Pt4Zn3Ga (space group I4/mmm) by r2SCAN => bulk modulus K 199 GPa
Fe3Co4Si (space group I4/mmm) by PBEsol => bulk modulus K 220 GPa
rock-salt InSe by r2SCAN => bulk modulus K 58 GPa [expt.: bulk modulus = 51.2 GPa (rock-salt, high-pressure phase, equation of state extrapolated to zero pressure, powder XRD)]
Y2Hf2N3 (space group C2/m) by PBEsol => bulk modulus K 167 GPa
RhPd7 (space group R-3m) by r2SCAN => bulk modulus K 187 GPa
FeAu3In20Se32 (space group C2) by r2SCAN+rVV10 => bulk modulus K 32 GPa
LuTiTaO6 (space group Pna21) by r2SCAN => bulk modulus K 200 GPa
Cd2OS (space group I-42d) by r2SCAN+rVV10 => bulk modulus K 84 GPa